First-principles data

Within scalar-relativistic r²SCAN, a two-atom system of uncharged Sc and Au in free space (positive sign corresponds to δ+ on Au, lowest electronic state obtained) is found to have a dipole moment (2.2 Å apart) of -1.39 D.

Within scalar-relativistic r²SCAN, a two-atom system of uncharged Ca and Y in free space (positive sign corresponds to δ+ on Y, lowest electronic state obtained) is found to have a dipole moment (2 Å apart) of -0.57 D, a dipole moment (2.2 Å apart) of -3.41 D, a dipole moment (2.4 Å apart) of -2.45 D, a dipole moment (2.6 Å apart) of 1.59 D and a dipole moment (2.8 Å apart) of 0.93 D.